Computed values

When CdO (Fm-3m) is measured, the mean surface energy is 0.5 J/m² (rough surface enthalpy from heat of dissolution of powder, heat of solution calorimetry).
Task: estimate the MACE-MPA-0+D3(BJ) (machine-learned potential) result for the (111) face of cadmium oxide (CdO) in Pm-3n, No. 223 (5.4 Å thin film).
Answer: surface energy 0.7 J/m2

Task: estimate the DFT (PBEsol) result for a neutral Ba vacancy (next to 4 Au and 3 Cu) in Ba2AuCu in Pmc21 (32-atom cell, from the pure elements).
Answer: formation energy 1.9 eV